Calculated properties

1. SnZrPb₂O₆ (Pm), (001) in-plane biaxial strain of +1.5%: r²SCAN volume 14.5 Å³ per atom
2. KCsI₂O₆ (Pm): HSE06 volume 19.6 Å³ per atom
3. Mo₂Mg₄N (I4/mmm): TM volume 17.2 Å³ per atom
4. Ag3HfF7 (Cm): SevenNet-0 (machine-learned potential) volume 15.8 Å³ per atom